* Mn3Al2Ge3O12 (space group Ia-3d): r²SCAN+U (remark: the magnetic order is undecided) max. atomic moment 4.38 μB, magnetization 0.00 T, min(E_non-FM) − EFM -3 meV per magnetic atom